Calculated properties

At the r2SCAN level, BiScO3 (R3c) (on the lattice of BiFeO3) shows an avg. NN distance rNN of 2.084 Å and an average nearest-neighbor distance at the 6-coordinate Sc site of 2.072 Å.

At the HSE06 level, Cd5 O6 Zn1 (P-3m1, #164) shows a computed minimum direct energy gap of 1.060 eV.

At the PBEsol level, fluorite TiO2 (Fm-3m, #225) (remark: doubtful) shows a wavenumber of the lowest-lying optical phonon at the Brillouin zone centre (negative if imaginary) of 45.98 cm⁻¹.

At the PET-OMat-S (machine-learned potential) level, tetragonal SrRuO3 (I4/mcm, #140) ((001) biaxial strain, ε = +0.75%) shows a strain energy of 1.051 meV per atom and a direction-averaged in-plane stress σip (positive for tension) of 1.766 GPa.

According to PBEsol, O6 Si2 Zr1 (C222, #21) (+2.4% (001) biaxial strain, out-of-plane dimension fixed) (remark: doubtful) has a direction-averaged hole mass mh (harmonic mean) of 2.513 m_e.

According to PBE+D3(BJ), Se (C2/m, #12) (remark: doubtful: the k-mesh, or the interpolation on it, may be too coarse) has a density of electronic states g(E) within roughly 0.2 eV on either side of the Fermi level of 0.159 states/eV per atom and a mean Fermi speed of 5.759 10⁵ m/s.

At the WC level, Mg1 Pd1 (P4/mmm, #123) (remark: without LO-TO splitting) shows a highest optical phonon frequency at Γ of 256 cm⁻¹.

At the PBEsol level, AlHg (P-6m2) shows a density of electronic states g(E) within roughly 0.2 eV on either side of the Fermi level of 0.409 states/eV per atom and a mean Fermi speed of 12.89 10⁵ m/s.

According to PBE, TaNbC2 (P-6m2) has a cell volume per atom of 13 A^3/atom.

According to PET-OMat-S (machine-learned potential), Al3 Ni4 Ti1 (Im-3m, #229) has a wavenumber of the lowest-lying optical phonon at the Brillouin zone centre (negative if imaginary) of 114.2 cm⁻¹.

At the PBEsol level, GeSiO4 (P21/c) (+2.25% uniaxial strain along [001]) shows an electron band mass of 0.35 m_e.

At the PBE level, H3 Na1 Nb1 O1 (P-1, #2) shows an E_f of -0.6 eV/atom.

According to MACE-MPA-0 (machine-learned potential), Al1 In1 N4 Y2 (P3m1, #156) (40% unlike-species pairs, P3m1 ordering) has a cell volume per atom of 16 A^3/atom.

According to WC, Al2 As1 Sb1 (P3m1, #156) (remark: doubtful: the gap is so narrow that the bands may be inverted) has an electron band mass of 0.10 m_e.

According to r2SCAN, Cd1 Mg2 Pb1 (F-43m, #216) has a density of electronic states g(E) within roughly 0.2 eV on either side of the Fermi level of 0.367 states/eV per atom.

At the PET-MAD-S 1.6+D3(BJ) (machine-learned potential) level, Al1 B1 N2 (P-6m2, #187) (at 4.5 gigapascals) shows a wavenumber of the lowest-lying optical phonon at the Brillouin zone centre (negative if imaginary) of -309.2 cm⁻¹.

According to r2SCAN, Au1 Pd1 (R-3m, #166) ((0001) biaxial strain, ε = +2.4%) has a density of electronic states g(E) within roughly 0.2 eV on either side of the Fermi level of 0.581 states/eV per atom, a mean Fermi speed of 5.226 10⁵ m/s and a direction-averaged in-plane stress σip (positive for tension) of 4.724 GPa.

At the PBEsol level, B1 I1 N2 Sr2 (R-3m, #166) (remark: doubtful) shows a direction-averaged hole mass mh (harmonic mean) of 3.030 m_e.

At the GW (G0W0@PBE) level, S1 Se1 Te1 Zn3 (P3m1, #156) ((0001) biaxial strain, ε = -1.5%) shows a computed minimum direct energy gap of 0.781 eV.

According to PBE, CrTiCN (Pmmm) (+2.4% biaxial strain in the (001) plane) has a computed Eg of 0.0 eV.

At the PBEsol level, HfRhGe (P-62m) (at 4 GPa) shows a density of electronic states g(E) within roughly 0.2 eV on either side of the Fermi level of 0.634 states/eV per atom.

At the GFN1-xTB (tight binding) level, 4H-SiC (+3.6% (0001) biaxial strain, out-of-plane dimension fixed) shows a strain energy of 44.03 meV per atom and a direction-averaged in-plane stress σip (positive for tension) of 16.05 GPa.

According to PBE, Ba1 Dy2 Ni1 S5 (I4/mcm, #140) has an E_f of -1.9 eV/atom.

At the PBE level, Hf1 Nb1 (R-3m, #166) shows a cell volume per atom of 20 A^3/atom.